[r2SCAN] Ag6SeSF2 [P1]: C11 = 50.9 GPa, C12 = 39.2 GPa, C13 = 38.1 GPa, C22 = 70.7 GPa, C23 = 47.8 GPa, C33 = 64.6 GPa
[r2SCAN] BaMgZnSi2 [I-4m2]: shear modulus μ = 45.2 GPa, elastic modulus (E) = 108 GPa, Poisson's ratio σ = 0.19, density = 4.27 g/cc, bulk modulus (K) = 58.9 GPa, universal anisotropy index A^U = 0.13
[r2SCAN] ordered ZrAs0.5P0.5 [P6_3/mmc, #194]: bulk modulus B = 135 GPa
[r2SCAN+rVV10] K3CeAc2Se6 [C2/m, #12]: V/N = 33.0 Å3/atom